Simulation summary

compound & symmetry & theory & result \\
\hline
KCu₂InCl₈ & P1̄ & r²SCAN+rVV10 & dNN(Cu–Cl) 2.27 angstrom; dNN(In–Cl) 2.49 angstrom; dNN(K–Cl) 3.13 angstrom \\
RbCeCdTe₃ & Cmcm & r²SCAN+rVV10 & avg. Bader charge (Rb) 0.81 e; avg. Bader charge (Ce) 1.70 e; avg. Bader charge (Cd) 0.46 e; avg. Bader charge (Te) -0.99 e \\
NH₄Ge₃O₄(BO₄) & P1̄ & r2SCAN & occupation n_4p per Ge atom 1.0; band center ε_4p − E_VBM of occupied Ge states -4.41 eV; occupation n_2p per B atom 1.0; band center ε_2p − E_VBM of occupied B states -4.99 eV; occupation n_2p per O atom 5.0; band center ε_2p − E_VBM of occupied O states -2.64 eV \\
C₂₄H₁₂B₂N₄O₄ & P1̄ & r²SCAN+rVV10 & theoretical bandgap 0.9 eV \\
RbLi₂YBr₆ & R3 & HSE06 & theoretical bandgap 5.5 eV \\
YNi2Cu3 & P6/mmm & r2SCAN & B0 141 GPa \\
YSc2Te4 & Cmcm & r²SCAN+rVV10 & occupation n_4d per Y atom 1.9; occupation n_3d per Sc atom 1.8; mean energy of the filled scandium 3d states measured from the Fermi level -3.29 eV; occupation n_5s per Te atom 1.7; mean energy of the filled tellurium 5s states measured from the Fermi level -12.29 eV; occupation n_5p per Te atom 4.7 \\
Ba2EuI6 & P-62m & r²SCAN+rVV10 & ΔE to next VB (same spin) 0.00 eV; absolute energy difference between the majority- and minority-spin VBMs 2.25 eV \\
TiNb₃Al₄ & Pmn2₁ & r2SCAN & perceptual lightness L* 78; a* value 1; CIELAB b* 1; C*ab 1 \\
SrLaSe₂ & R3̄m & r²SCAN+rVV10 & ε″ (interband, 3 eV) 0.66; ε″ (interband, 5 eV) 6.8 \\
K₂Ga₂O(BO₃)₂ & P321 & r2SCAN & density 3.16 g/cm^3 \\
CeSc₂WO₈ & Cmmm & r2SCAN & avg. Bader charge (Ce) 2.40 e; avg. Bader charge (Sc) 2.15 e; avg. Bader charge (W) 3.18 e; avg. Bader charge (O) -1.23 e \\
MnFe5 & Amm2 & r2SCAN & avg. Bader charge (Mn) 0.20 e; avg. Bader charge (Fe) -0.04 e \\
Pt₆InAs & P4/mmm & r2SCAN & DOS at the Fermi level 0.61 per eV per atom \\
magnetoplumbite-type BaFe₁₂O₁₉ & - & r²SCAN+U & formation enthalpy -1.8 eV per atom \\
La2Rh5Zn12 & R-3m & r2SCAN & reflectivity at 450 nm 56 %; reflectivity at 550 nm 54 %; reflectivity at 633 nm 59 %; reflectivity at 650 nm 60 % \\